Simulation summary

When the Pt-Al compound Pt$_{2}$Al$_{3}$ [P$\bar{3}$m1] is calculated with PBEsol (remark: not checked against measurements), the specific Sharvin conductance, (0001) plane is 0.330 ×10¹⁵ S/m², the specific Sharvin conductance, (10$\bar{1}$0) plane is 0.486 ×10¹⁵ S/m², the specific Sharvin conductance, (11$\bar{2}$0) plane is 0.488 ×10¹⁵ S/m², the specific Sharvin conductance, (10$\bar{1}$1) plane is 0.445 ×10¹⁵ S/m² and the orientation-averaged ballistic conductance per unit area is 0.440 ×10¹⁵ S/m².

When the Sr-Au-Zn compound Sr$_{2}$Au$_{6}$Zn$_{3}$ [R$\bar{3}$c] (r²SCAN geometry) is calculated with PBEsol, the specific Sharvin conductance, (0001) plane is 0.450 ×10¹⁵ S/m², the specific Sharvin conductance, (10$\bar{1}$0) plane is 0.425 ×10¹⁵ S/m², the specific Sharvin conductance, (11$\bar{2}$0) plane is 0.421 ×10¹⁵ S/m² and the specific Sharvin conductance, (10$\bar{1}$1) plane is 0.429 ×10¹⁵ S/m².

When hexagonal close-packed Ru (r²SCAN geometry) is calculated with PBEsol, the specific Sharvin conductance, (0001) plane is 1.67 ×10¹⁵ S/m², the specific Sharvin conductance, (10$\bar{1}$0) plane is 1.41 ×10¹⁵ S/m², the specific Sharvin conductance, (11$\bar{2}$0) plane is 1.47 ×10¹⁵ S/m² and the specific Sharvin conductance, (10$\bar{1}$1) plane is 1.62 ×10¹⁵ S/m².

We ran r2SCAN on CuAl2-type Zr$_{2}$Ni (r²SCAN geometry) and found that its specific Sharvin conductance, (001) plane is 0.456 ×10¹⁵ S/m², its specific Sharvin conductance, (100) plane is 0.520 ×10¹⁵ S/m², its specific Sharvin conductance, (110) plane is 0.518 ×10¹⁵ S/m², its specific Sharvin conductance, (101) plane is 0.490 ×10¹⁵ S/m² and its specific Sharvin conductance, (111) plane is 0.505 ×10¹⁵ S/m².

We ran r2SCAN with spin–orbit coupling on La2B3Br [P-6m2] (r2SCAN structure) and found that its specific Sharvin conductance, (0001) plane is 0.165 ×10¹⁵ S/m², its specific Sharvin conductance, (10$\bar{1}$0) plane is 0.179 ×10¹⁵ S/m², its specific Sharvin conductance, (11$\bar{2}$0) plane is 0.178 ×10¹⁵ S/m² and its specific Sharvin conductance, (10$\bar{1}$1) plane is 0.184 ×10¹⁵ S/m².

We ran r2SCAN with spin–orbit coupling on the Lu-Au-Al compound LuAu$_{3}$Al$_{7}$ [R$\bar{3}$c] (r²SCAN geometry) and found that its specific Sharvin conductance, (0001) plane is 0.163 ×10¹⁵ S/m², its specific Sharvin conductance, (10$\bar{1}$0) plane is 0.291 ×10¹⁵ S/m², its specific Sharvin conductance, (11$\bar{2}$0) plane is 0.283 ×10¹⁵ S/m² and its specific Sharvin conductance, (10$\bar{1}$1) plane is 0.275 ×10¹⁵ S/m².

We ran PBEsol on YAlGe (yttrium aluminum germanide) [Cmcm] (DFT-r2SCAN optimised structure, a$_{0}$ < c$_{0}$ < b$_{0}$) and found that its specific Sharvin conductance, (001) plane is 0.338 ×10¹⁵ S/m², its specific Sharvin conductance, (100) plane is 0.454 ×10¹⁵ S/m², its specific Sharvin conductance, (010) plane is 0.277 ×10¹⁵ S/m², its specific Sharvin conductance, (110) plane is 0.434 ×10¹⁵ S/m², its specific Sharvin conductance, (101) plane is 0.406 ×10¹⁵ S/m² and its specific Sharvin conductance, (011) plane is 0.332 ×10¹⁵ S/m².

When HfCoAs [Pnma] (r2SCAN structure, axes b < a < c) is calculated with HSE06 (remark: its Fermi surface is small, so slight doping could change this greatly), the specific Sharvin conductance, (001) plane is 0.0258 ×10¹⁵ S/m², the specific Sharvin conductance, (100) plane is 0.0244 ×10¹⁵ S/m², the specific Sharvin conductance, (010) plane is 0.0414 ×10¹⁵ S/m², the specific Sharvin conductance, (110) plane is 0.0381 ×10¹⁵ S/m², the specific Sharvin conductance, (101) plane is 0.0275 ×10¹⁵ S/m² and the specific Sharvin conductance, (011) plane is 0.0389 ×10¹⁵ S/m².

We ran r2SCAN with spin–orbit coupling on BaMg$_{2}$Ge$_{2}$ (barium magnesium germanide) [I4/mmm] (r²SCAN geometry) and found that its specific Sharvin conductance, (001) plane is 0.119 ×10¹⁵ S/m², its specific Sharvin conductance, (100) plane is 0.112 ×10¹⁵ S/m², its specific Sharvin conductance, (110) plane is 0.118 ×10¹⁵ S/m², its specific Sharvin conductance, (101) plane is 0.115 ×10¹⁵ S/m² and its specific Sharvin conductance, (111) plane is 0.119 ×10¹⁵ S/m².

We ran r2SCAN on AlB2-type HfB$_{2}$ (r²SCAN geometry) and found that its specific Sharvin conductance, (0001) plane is 0.322 ×10¹⁵ S/m², its specific Sharvin conductance, (10$\bar{1}$0) plane is 0.348 ×10¹⁵ S/m², its specific Sharvin conductance, (11$\bar{2}$0) plane is 0.349 ×10¹⁵ S/m² and its specific Sharvin conductance, (10$\bar{1}$1) plane is 0.346 ×10¹⁵ S/m².

We ran PBEsol on anti-rutile Ti$_{2}$N (r²SCAN geometry) and found that its specific Sharvin conductance, (001) plane is 0.812 ×10¹⁵ S/m², its specific Sharvin conductance, (100) plane is 0.447 ×10¹⁵ S/m², its specific Sharvin conductance, (110) plane is 0.443 ×10¹⁵ S/m², its specific Sharvin conductance, (101) plane is 0.737 ×10¹⁵ S/m² and its specific Sharvin conductance, (111) plane is 0.691 ×10¹⁵ S/m².

When the Hf-Be compound HfBe$_{2}$ [P6/mmm] (r²SCAN geometry) is calculated with PBEsol (remark: the lattice has imaginary phonons at 295 K in one or more functionals), the specific Sharvin conductance, (0001) plane is 0.939 ×10¹⁵ S/m², the specific Sharvin conductance, (10$\bar{1}$0) plane is 0.705 ×10¹⁵ S/m², the specific Sharvin conductance, (11$\bar{2}$0) plane is 0.718 ×10¹⁵ S/m² and the specific Sharvin conductance, (10$\bar{1}$1) plane is 0.875 ×10¹⁵ S/m².

We ran HSE06 on the Y-Pt-Ga compound Y$_{4}$PtGa$_{12}$ [Im$\bar{3}$m] (r²SCAN geometry) and found that its specific Sharvin conductance, (001) plane is 0.268 ×10¹⁵ S/m², its specific Sharvin conductance, (110) plane is 0.267 ×10¹⁵ S/m² and its specific Sharvin conductance, (111) plane is 0.274 ×10¹⁵ S/m².

We ran HSE06 on full-Heusler LiIrGa$_{2}$ (r²SCAN geometry) and found that its specific Sharvin conductance, (001) plane is 0.900 ×10¹⁵ S/m², its specific Sharvin conductance, (110) plane is 0.881 ×10¹⁵ S/m² and its specific Sharvin conductance, (111) plane is 0.892 ×10¹⁵ S/m².

We ran LAK on Ta5N6 [P63/mcm] (r2SCAN structure) and found that its specific Sharvin conductance, (0001) plane is 0.487 ×10¹⁵ S/m², its specific Sharvin conductance, (10$\bar{1}$0) plane is 0.363 ×10¹⁵ S/m², its specific Sharvin conductance, (11$\bar{2}$0) plane is 0.360 ×10¹⁵ S/m² and its specific Sharvin conductance, (10$\bar{1}$1) plane is 0.400 ×10¹⁵ S/m².

When the Sr-Ir-In compound SrIrIn$_{4}$ [Pmma] (crystal structure from r²SCAN, cell edges b, c, a in order of increasing length) is calculated with r2SCAN with spin–orbit coupling, the specific Sharvin conductance, (001) plane is 0.193 ×10¹⁵ S/m², the specific Sharvin conductance, (100) plane is 0.173 ×10¹⁵ S/m², the specific Sharvin conductance, (010) plane is 0.290 ×10¹⁵ S/m², the specific Sharvin conductance, (110) plane is 0.279 ×10¹⁵ S/m², the specific Sharvin conductance, (101) plane is 0.194 ×10¹⁵ S/m² and the specific Sharvin conductance, (011) plane is 0.280 ×10¹⁵ S/m².

When 1T-TiSe2 [P-3m1] (r2SCAN structure) is calculated with PBEsol (remark: without dispersion, so weakly bound layers or chains may lie too far apart; it has a gap, or nearly one, in some functional, so may be no metal; the lattice has imaginary phonons at 295 K in one or more functionals), the specific Sharvin conductance, (0001) plane is 0.0537 ×10¹⁵ S/m², the specific Sharvin conductance, (10$\bar{1}$0) plane is 0.172 ×10¹⁵ S/m², the specific Sharvin conductance, (11$\bar{2}$0) plane is 0.175 ×10¹⁵ S/m² and the specific Sharvin conductance, (10$\bar{1}$1) plane is 0.159 ×10¹⁵ S/m².

When Ba$_{3}$CrN$_{3}$ (barium chromium nitride) [P6$_{3}$/m] (r²SCAN geometry) is calculated with LAK (remark: the structure isn't fully relaxed), the specific Sharvin conductance, (0001) plane is 0.129 ×10¹⁵ S/m², the specific Sharvin conductance, (10$\bar{1}$0) plane is 0.0132 ×10¹⁵ S/m², the specific Sharvin conductance, (11$\bar{2}$0) plane is 0.0131 ×10¹⁵ S/m² and the specific Sharvin conductance, (10$\bar{1}$1) plane is 0.103 ×10¹⁵ S/m².

When delta-Ni$_{5}$Ga$_{3}$ (after r2SCAN structural relaxation, unit cell with c < a < b) is calculated with r2SCAN, the specific Sharvin conductance, (111) plane is 0.582 ×10¹⁵ S/m².

We ran LAK on LiRhAl2 [Fm-3m] (remark: not checked against measurements) and found that its specific Sharvin conductance, (001) plane is 0.898 ×10¹⁵ S/m², its specific Sharvin conductance, (110) plane is 0.885 ×10¹⁵ S/m², its specific Sharvin conductance, (111) plane is 0.899 ×10¹⁵ S/m² and its orientation-averaged ballistic conductance per unit area is 0.896 ×10¹⁵ S/m².

When YMoC$_{2}$ (yttrium molybdenum carbide) [Pnma] (r2SCAN cell and atomic positions, with c > a > b) is calculated with r2SCAN, the specific Sharvin conductance, (111) plane is 0.389 ×10¹⁵ S/m².

When orthorhombic PtSi [Pnma] (r2SCAN structure, axes b < a < c) is calculated with PBEsol (remark: the lattice has imaginary phonons at 295 K in one or more functionals), the specific Sharvin conductance, (001) plane is 0.399 ×10¹⁵ S/m², the specific Sharvin conductance, (100) plane is 0.443 ×10¹⁵ S/m², the specific Sharvin conductance, (010) plane is 0.432 ×10¹⁵ S/m², the specific Sharvin conductance, (110) plane is 0.440 ×10¹⁵ S/m², the specific Sharvin conductance, (101) plane is 0.446 ×10¹⁵ S/m² and the specific Sharvin conductance, (011) plane is 0.438 ×10¹⁵ S/m².

We ran r2SCAN with spin–orbit coupling on Li2BaMg2Ge2 [R-3m] (r2SCAN structure) (remark: its Fermi surface is small, so slight doping could change this greatly) and found that its specific Sharvin conductance, (0001) plane is 0.0253 ×10¹⁵ S/m², its specific Sharvin conductance, (10$\bar{1}$0) plane is 0.0255 ×10¹⁵ S/m², its specific Sharvin conductance, (11$\bar{2}$0) plane is 0.0253 ×10¹⁵ S/m² and its specific Sharvin conductance, (10$\bar{1}$1) plane is 0.0253 ×10¹⁵ S/m².

We ran LAK on Pt$_{5}$TlAs (platinum thallium arsenide) [P4/mmm] (r²SCAN geometry) and found that its specific Sharvin conductance, (001) plane is 0.217 ×10¹⁵ S/m², its specific Sharvin conductance, (100) plane is 0.171 ×10¹⁵ S/m², its specific Sharvin conductance, (110) plane is 0.184 ×10¹⁵ S/m², its specific Sharvin conductance, (101) plane is 0.192 ×10¹⁵ S/m² and its specific Sharvin conductance, (111) plane is 0.192 ×10¹⁵ S/m².